Simulation summary

Task: estimate the PBE result for a freestanding sheet of SnZrTiS6.
Answer: E_vac − E_CBM 5.91 eV

Q: What does LAK give for a freestanding sheet of NbOBrI?
A: The E_vac − E_CBM is 4.66 eV.

Task: estimate the PBEsol result for a freestanding sheet of CrOBr (biaxial strain ε∥ = +1.5%).
Answer: E_vac − E_CBM 4.84 eV

Task: estimate the PBEsol+D3(BJ) result for a freestanding sheet of SnS2 (biaxial strain ε∥ = +1.5%).
Answer: E_vac − E_CBM 5.28 eV